First-principles data

Compound	Case	Theory	Remark	Principal value of the isotropic elastic dipole tensor, P, for q = +2 and EF = E_VBM (positive = expansive) [eV]
zinc-blende ZnS	Mn at an interstitial site, in the lowest form on its migration path	r2SCAN meta-GGA	not checked against measurements	12.1